First-principles data

With DFT (PBEsol), we obtain for SrP4 [P2_1/c, no. 14] a B0 of 46 GPa.
With MACE-MPA-0 (machine-learned potential), we obtain for Cd2Si2P3Bi [C2, no. 5] (remark: without LO-TO splitting) a highest Γ-point phonon frequency of 411 cm^-1.
Calculations on Al4NbTi [Amm2, no. 38] with PBEsol+DMFT yield a long-time d-shell moment in the paramagnet (maximum over sites) of 0.098 Bohr magnetons, a largest instantaneous d-shell magnetic moment of 1.723 Bohr magnetons and a ratio of the quasiparticle effective mass to the band mass of 1.113.
With PET-MAD-S 1.6 (machine-learned potential), we obtain for In3NAs2 [P3m1, no. 156] (-2% biaxial strain in the (10-10) plane) a frequency of the lowest Γ-point optical mode (negative values denote imaginary frequencies) of 31.98 cm^-1.
With DFT (PBEsol), we obtain for CrB-type scandium monosilicide (-3% uniaxial strain along [010], other dimensions held) a frequency of the lowest Γ-point optical mode (negative values denote imaginary frequencies) of 198.8 cm^-1.
With DFT (r2SCAN), we obtain for In2AlTe2S2 [Cm, no. 8] a volume per atom of 25.5 A^3/atom.
Calculations on Rb2LiBiCl6 [Fm-3m] with evGW0@r²SCAN yield a calculated min. direct gap of 6.447 eV.
With DFT (PBEsol), we obtain for zinc silicon nitride [R-3m, no. 166] (+2.4% uniaxial strain along [0001]) an average electron effective mass of 0.44 m_e.
Calculations on In4N3Sb [P3m1, no. 156] with DFT-LDA yield a density of states within about 0.2 eV of the Fermi energy of 0.194 states/eV per atom.
Calculations on bismuth selenochloride [P2_1/m, no. 11] with SevenNet-0+D3(BJ) (machine-learned potential) yield a frequency of the lowest Γ-point optical mode (negative values denote imaginary frequencies) of 29.36 cm^-1.
With DFT (r2SCAN), we obtain for B3PAsSb [P3m1, no. 156] (at 2 GPa) a volume change of -1.454 %.
Calculations on YInNa2I6 [R3, no. 146] with PET-OMAD-S (machine-learned potential) yield a C44 of 6.28 GPa, a polycrystalline Poisson's ratio ν (Hill average) of 0.347, an aggregate compressional wave velocity VP of 2.132 km/s, an isotropic aggregate VS of 1.032 km/s and a Debye characteristic temperature from elastic data of 101.2 K.